DFT results

With r2SCAN, we obtain for a (010) slab of Al<sub>7</sub>Co<sub>2</sub>Fe<sub>2</sub> in #12 (film 11.1 angstroms in thickness) a work function Φ of 4.05 eV.